* rhombohedral perovskite LaAlO$_{3}$, $\mathrm{Si_{Al}}$-$\mathrm{V_{Al}}$, charge state -2, C1 symmetry: r2SCAN meta-GGA average distance between the defect Si atom and 2 neighboring O atoms 1.749 Å, net spin magnetic moment 0 μB